First-principles data

Sr3GaO (Pm-3m) | r2SCAN+D4 | average DOS within approximately ±0.4 eV of the Fermi level: 0.665 states/eV per atom
Sc4PdCu2Ga (R-3m), (10-10) face, 4.0 Å thick film | r²SCAN | surface formation energy: 1.5 J/m²
Hf2ZrCo9 (C2/m) | GGA-PBEsol | lattice parameter a: 8.205 Å | cell parameter along the b axis: 4.737 Å | lattice parameter c: 8.254 Å
NbAl8 (C2/m), mid pair | vdW-DF3-opt1 (remark: doubtful: it includes the strain energy of another functional's geometry) | E_int of the pair (< 0 for attraction): -0.020 eV